DFT results

| Formula | System | Theory | Remark | Mean bond distance of the stretching bonds [angstrom] | k_∥ (Cartesian, interatomic, along the bond) [eV/Å²] |
|---|---|---|---|---|---|
| α-cristobalite SiO2(101) with 4.9 single silanols per nm² | band of the Hf-Cl stretch of Cl bonded to Hf (one mode per cell) at the reacting site after the step Hf-O-H* + HfCl4 → Hf-O-HfCl3* + HCl (earlier: HfCl4 binds at O-H and loses Cl as HCl, then H2O replaces the grafted group's Cl with OH, releasing HCl (three times)), 1.6 nm² cell | r2SCAN+rVV10 | the product may have lower forms | 2.389 | 10.2 |
| H-terminated Si(110) (apart from the reaction site) | band of the antisymmetric Si-H stretch of SiH2 bonded to Cl and Si (one mode per cell) at the reacting site after the step SiH2Cl2(g) → SiH2Cl* + Cl* (at two bonded surface atoms (bare Si and bare Si)), 1.3 nm² cell | r2SCAN+rVV10 | the product may have lower forms | 1.479 | 17.1 |